{"formula": "Os4 P12 Pr1", "sg": "Im-3", "case": "189Os Mössbauer spectrum", "xc": "r²SCAN", "quadrupole coupling (Os) [mm/s]": 13.70, "field gradient Vzz (Os) [×10²¹ V/m²]": 19.2, "field gradient's asymmetry (Os)": 0.00}
{"formula": "PtTe2/AlGaSb2 (001) Schottky contact", "xc": "r2SCAN with HSE06 band edges", "remark": "this method failed its lab check", "electron barrier [eV]": 0.44, "hole barrier [eV]": 0.41}
{"formula": "SrY2O4", "sg": "Pnma", "case": "neutral Y vacancy, site 4c at 0.08 0.25 0.39, Y-rich", "xc": "r²SCAN", "unrelaxed formation energy [eV]": 14.90}
{"formula": "film of K3As (10-10) on SnS (100)", "xc": "r2SCAN+rVV10 with HSE06 band edges", "remark": "this method missed its lab check", "valence offset (film less substrate) [eV]": 0.06, "conduction offset (film less substrate) [eV]": -0.35}
{"formula": "In2 Pt1 Yb1", "sg": "Cmcm", "xc": "r²SCAN", "field gradient Vzz (Pt) [×10²¹ V/m²]": 8.16, "field gradient's asymmetry (Pt)": 0.93}
{"formula": "As1 Au2 Bi1", "sg": "R-3m", "case": "197Au Mössbauer spectrum", "xc": "r²SCAN", "quadrupole splitting (Au) [mm/s]": 0.41, "field gradient Vzz (Au) [×10²¹ V/m²]": 3.82, "field gradient's asymmetry (Au)": 0.00}
{"formula": "Al3 Ir1 Ni1 Rh1 Zr3", "sg": "P-6", "xc": "r²SCAN", "quadrupole coupling size (Ir) [MHz]": 892, "highest NQR line (Ir) [MHz]": 446}
{"formula": "Al1 Rh2 V1", "sg": "I4/mmm", "xc": "r2SCAN with spin–orbit coupling", "magnetic anisotropy constant [MJ/m³]": 0.37, "magnetic anisotropy energy [meV per magnetic atom]": 0.13, "magnetic anisotropy field [T]": 4.2}
{"formula": "Ti3RuIr2", "sg": "P4/mmm", "case": "193Ir Mössbauer spectrum", "xc": "r²SCAN", "quadrupole splitting (Ir) [mm/s]": -0.18, "field gradient Vzz (Ir) [×10²¹ V/m²]": -1.18, "field gradient's asymmetry (Ir)": 0.00}
{"formula": "ZnMoF6", "sg": "R-3", "xc": "GW (G0W0 from r2SCAN)", "quasiparticle weight at valence top": 0.70, "quasiparticle weight at conduction bottom": 0.68}
{"formula": "Au1 Hg1 Rb1 S2", "sg": "P2/c", "xc": "r2SCAN+rVV10", "quadrupole coupling size (Hg) [MHz]": 166, "highest NQR line (Hg) [MHz]": 85.5, "field gradient Vzz (Au) [×10²¹ V/m²]": -55.9, "field gradient's asymmetry (Au)": 0.19, "quadrupole coupling size (Au) [MHz]": 739, "highest NQR line (Au) [MHz]": 372}
{"formula": "V3Sn (100) contact on CsPbCl3 (100)", "xc": "r2SCAN+rVV10 with HSE06 band edges", "remark": "this method failed a lab check: a barrier's change between two metals on one substrate", "electron barrier [eV]": 1.00}